formula & symmetry & functional & N(E$_F$) including spin-orbit coupling [per eV per atom] & cohesive energy with SOC [eV per atom] \\
\hline
Ta3MnFe2 & Cmmm & DFT (r2SCAN) & 0.54 & 5.91 \\